First-principles data

NbSe2Cl2 (C2/m) by HSE → calculated least direct gap 1.59 eV
CuBr–CuI mixed crystal with 35% CuI and Li impurities at a density of 10^17.5 cm⁻³ (growth conditions: 220 °C, anion share 1) by HSE (33% exact exchange) defect energies in mass action (remark: an upper limit) → log10 of the compensating charge per cm³ 12
Dy₂MgPd₂ (P4/mbm, #127) by r²SCAN → density 8.49 g/cm³, energy above competing phases 1 meV/atom, states at Fermi level 0.66 per eV per atom
CsBa₃Si₄ (P2₁/m, #11) by GGA-PBE → formation energy -0.29 eV per atom